{"compound": "amorphous mixed oxide of indium, gallium and zinc in the atomic proportions 10:1:1", "system": "O atom (bonded to 3 In and 1 Zn; 2.80 Å from the defect) at an O vacancy holding two H (charge 0; as two H on metals; the missing O was bonded to 2 In and 1 Ga; nearest metals In at 1.8 Å, In at 2.1 Å, Ga at 2.9 Å, In at 3.2 Å and In at 3.5 Å)", "method": "HSE06 on r2SCAN geometries", "remark": "such values missed their lab check; a learned potential made the glass", "electric quadrupole coupling constant C_Q of the O-17 nucleus [MHz]": 3.91}
{"compound": "amorphous mixed oxide of indium, gallium and zinc in the atomic proportions 1:1:2", "system": "O atom (bonded to 1 Ga and 3 Zn; 2.94 Å from the defect) at an O vacancy (charge 0; the missing O was bonded to 1 In, 1 Ga and 2 Zn; nearest metals Zn at 1.8 Å, In at 1.9 Å, Zn at 1.9 Å, Ga at 2.5 Å and Zn at 3.4 Å)", "method": "r²SCAN", "remark": "such values missed their lab check; a learned potential made the glass; the sign means little, as η is near 1", "electric quadrupole coupling constant C_Q of the O-17 nucleus [MHz]": 2.98, "asymmetry parameter of the nuclear quadrupole interaction": 0.97}
{"compound": "amorphous InGaZnO4 (cooled at 3 K/ps)", "system": "O atom (bonded to 2 Ga and 2 Zn; 3.17 Å from the defect) at an O vacancy (charge +2; the missing O was bonded to 2 In and 1 Ga; nearest metals Ga at 2.3 Å, In at 2.5 Å, Zn at 2.6 Å, In at 2.9 Å and Zn at 3.2 Å)", "method": "r²SCAN", "remark": "such values missed their lab check; a learned potential made the glass; includes a lasting rearrangement of the glass", "electric quadrupole coupling constant C_Q of the O-17 nucleus [MHz]": 3.08, "asymmetry parameter of the nuclear quadrupole interaction": 0.83}
{"compound": "amorphous In-Ga-Zn oxide (In:Ga:Zn = 1:2:1)", "system": "O atom (bonded to 2 In, 1 Ga and 1 Zn; 2.75 Å from the defect) at an O vacancy holding one H (charge +1; as H on metal; the missing O was bonded to 1 In and 2 Zn; nearest metals Zn at 1.9 Å, In at 1.9 Å, Zn at 1.9 Å, Ga at 3.5 Å and Ga at 3.7 Å)", "method": "LAK on r2SCAN geometries", "remark": "such values missed their lab check; a learned potential made the glass; includes a lasting rearrangement of the glass", "electric quadrupole coupling constant C_Q of the O-17 nucleus [MHz]": -1.68}
{"compound": "a-In-Ga-O (cation ratio In:Ga = 1:2)", "system": "O atom (bonded to 3 Ga at 1.87 to 2.15 Å), defect-free, melt-quenched sample 7", "method": "r2SCAN with semicore states", "remark": "such values missed their lab check; a learned potential made the glass", "electric quadrupole coupling constant C_Q of the O-17 nucleus [MHz]": 4.41}
{"compound": "amorphous In-Ga-Zn oxide (In:Ga:Zn = 1:4:1)", "system": "O atom (bonded to 2 Ga and 1 Zn; 3.56 Å from the defect) at interstitial H (charge -1; as a hydroxyl; nearest metals Ga at 2.4 Å, Ga at 2.5 Å, Ga at 2.6 Å, Ga at 3.0 Å and In at 3.1 Å)", "method": "r²SCAN", "remark": "such values missed their lab check; a learned potential made the glass; metals trap two of the electrons, and in HSE06 such forms are almost never as stable as charge +1", "electric quadrupole coupling constant C_Q of the O-17 nucleus [MHz]": 4.68, "asymmetry parameter of the nuclear quadrupole interaction": 0.44}
{"compound": "amorphous In-Zn oxide (In:Zn = 1:5)", "system": "O atom (bonded to 2 In and 2 Zn at 2.00 to 2.19 Å), defect-free, quenched sample 6", "method": "LAK on r2SCAN geometries", "remark": "such values missed their lab check; a learned potential made the glass", "electric quadrupole coupling constant C_Q of the O-17 nucleus [MHz]": -2.35}
{"compound": "a-In-Zn-O (cation ratio In:Zn = 2:1)", "system": "O atom (bonded to 3 In; 3.58 Å from the defect) at an O vacancy (charge 0; the missing O was bonded to 4 In; nearest metals In at 1.7 Å, In at 2.4 Å, In at 2.5 Å, In at 2.8 Å and Zn at 3.7 Å)", "method": "r²SCAN", "remark": "such values missed their lab check; a learned potential made the glass; includes a lasting rearrangement of the glass", "electric quadrupole coupling constant C_Q of the O-17 nucleus [MHz]": 6.12, "asymmetry parameter of the nuclear quadrupole interaction": 0.43}